DFT results

Calculations on the (321) surface of Mo3Sb7 (Im-3m) with r²SCAN yield a specific surface energy of 1.05 J m-2. Calculations on MoTeO6 (R-3) with r²SCAN+rVV10 yield a density ρ of 5.64 g cm⁻³, an energy relative to competing phases of 53 meV per atom and an E_coh of 4.70 eV/atom. Calculations on strained hBN:C [ε = (+2, +2)%, C_B at (-1,0), (-1,1), (0,0), (0,1) and C_N at (-1,-1), (-1,0), (0,-1), (0,0)] with ΔSCF with r²SCAN yield a triplet-state energy of 1.42 eV. Calculations on CaYPt2 (Fm-3m) with r²SCAN yield a magnetic moment per atom of 0.00 μ_B/atom. With HSE06, we obtain for RbNaZnO2 (C2/c) a calculated energy gap of 3.44 eV. With r²SCAN+rVV10, we obtain for Hf4RuHg (P4/mmm) a density ρ of 14.24 g cm⁻³, an energy relative to competing phases of 14 meV per atom, an E_coh of 6.07 eV/atom and a DOS(EF) of 0.49 per eV per atom. Calculations on HfRh (Pm-3m) with r²SCAN+rVV10 yield a magnetic moment per atom of 0.00 μ_B/atom. Calculations on KY2CuTe4 (P2/m) with r²SCAN yield a density ρ of 5.17 g cm⁻³, an energy relative to competing phases of 15 meV per atom and an E_coh of 4.12 eV/atom.